DFT results

[hybrid DFT (HSE06)] boron monoarsenide (P63/mmc), 2D form, 4-layer: valence band maximum below the vacuum level = 5.26 eV
[AM05] ordered Cd0.5Zn0.5Se (R3m), (11-20) face, 8.3-Å-thick slab: valence band maximum below the vacuum level = 5.78 eV
[DFT-PBE] pyrite ferrous disulfide, (001) face, 8.0-Å-thick slab (remark: doubtful): valence band maximum below the vacuum level = 4.51 eV
[DFT (LDA)] SiSSe (P3m1), sheet, 1 layer (remark: doubtful): valence band maximum below the vacuum level = 5.92 eV
[hybrid DFT (HSE06)] manganese thiophosphate (C2/m), 2D form, layer count 1 (remark: not the ground state): valence band maximum below the vacuum level = 6.28 eV
[DFT (r2SCAN)] ordered Si0.5Ge0.25Sn0.25 (R3m), (11-20) face, H-terminated 6.2 Å slab: valence band maximum below the vacuum level = 4.86 eV
[AM05] Br1 Cd1 Cl5 Ti1, 2D form: valence band maximum below the vacuum level = 7.43 eV
[DFT (r2SCAN)] Al1 As2 B1 (R3m), (11-20) face, 9.3-Å-thick slab: valence band maximum below the vacuum level = 5.15 eV
[PBE+D3(BJ)] Cs1 F4 H2 K1 (I422), (100) face, 14.8-Å-thick slab (remark: doubtful: the cells may differ in a second way, such as a distortion that only some of them made, so their differences needn't come from the stated change): valence band maximum below the vacuum level = 7.53 eV
[LAK] rock-salt PbTe (Fm-3m), (001) surface, 12.9 Å film (remark: doubtful: the k-points may have missed a band edge, or a crossing of bands): valence band maximum below the vacuum level = 4.63 eV [experiment: PbTe (Fm-3m): ionisation energy = 5 eV (photoemission threshold)]
[revPBE] CuPt-ordered InP0.5As0.5, (11-20) face, 6.3-Å-thick slab: valence band maximum below the vacuum level = 4.91 eV
[HSE06@PBE] ordered Ge0.5Si0.5C (R3m), (11-20) face, H-terminated 4.7 Å slab: valence band maximum below the vacuum level = 5.60 eV
[DFT-PBE] Hg2 S1 Se2 Te1 Zn2 (R3m), (11-20) face, 8.6-Å-thick slab: valence band maximum below the vacuum level = 5.51 eV
[DFT-PBE] magnesium ditantalate (P42/mnm), (001) face, 4.6-Å-thick slab: valence band maximum below the vacuum level = 7.38 eV
[DFT-PBE] aluminum trihydride (Pnnm), (010) face, 7.3-Å-thick slab (remark: doubtful: the cells may differ in a second way, such as a distortion that only some of them made, so their differences needn't come from the stated change): valence band maximum below the vacuum level = 7.10 eV
[revPBE+D3] wurtzite zinc monosulfide, (10-10) face, 13.0-Å-thick slab: valence band maximum below the vacuum level = 5.86 eV [experiment: ZnS (phase not stated): ionisation energy = 7.5 eV]
[DFT (LDA)] SnSi3 (Pmma), (100) surface, 8.0 Å film, hydrogen-capped: valence band maximum below the vacuum level = 4.50 eV
[DFT-PBE] cubic dimagnesium stannide, (111) face, 11.8-Å-thick slab: valence band maximum below the vacuum level = 3.39 eV
[DFT-PBE] moly disulfide, 2D form: valence band maximum below the vacuum level = 5.93 eV
[DFT-PBE] F4 Ga1 Rb1 (I-4m2), (100) face, 11.1-Å-thick slab: valence band maximum below the vacuum level = 8.40 eV
[DFT-PBEsol] Cd1 Na2 Sn1 Te4 (I-42m), (100) face, 4.1-Å-thick slab: valence band maximum below the vacuum level = 5.50 eV
[PBE+D3(BJ)] Bi1 Sb1 Te3, 2D form: valence band maximum below the vacuum level = 5.21 eV
[DFT-PBE] Al1 In1 P1 Sb1 (P3m1), (11-20) face, 6.5-Å-thick slab: valence band maximum below the vacuum level = 5.13 eV
[DFT (r2SCAN)] marcasite-type iron diselenide (Pnnm), (010) face, 17.4-Å-thick slab (remark: doubtful): valence band maximum below the vacuum level = 5.04 eV